Simulation summary

Task: estimate the PBEsol+DMFT result for MnFe2Si (Fm-3m).
Answer: largest persistent d-electron local moment in the paramagnet 2.672 μB and largest instantaneous d-shell magnetic moment 3.015 μB

Task: estimate the PBEsol result for a (0001) film of TaNi3 (about 13 Å thick, with Fe for the outermost Ni).
Answer: WF 5.31 eV

Q: What does r2SCAN+D3(BJ) give for a nanosheet of niobium telluride (NbTe3) (Cmcm, no. 63) (1 layer thick)?
A: The near-Fermi-level density of states (DOS, window half-width ≈ 0.2 eV) is 0.446 states/eV per atom.

Task: estimate the vdW-DF3-opt1 result for a film, in (100) orientation, of potassium silver fluoride (KAgF5) (thickness ≈ 13 Å, indices referred to the ordered cell, Br substituted for the outermost F).
Answer: WF 7.42 eV